When B on Al's site next to a vacancy of N in wurtzite AlN [P63mc] (charge +2, spin 1/2, about Cs symmetry, nucleus: Al with 4 N at 1.88 to 1.98 Å, 3.09 Å from the atom with the most spin) is calculated with PBEsol on HSE06 geometries (remark: the isotropic part lacks core polarization), the isotropic component of the aluminum-27 hyperfine interaction is 8.58 MHz and the ²⁷Al anisotropic hyperfine constant b (A∥ = a + 2b) is 0.41 MHz.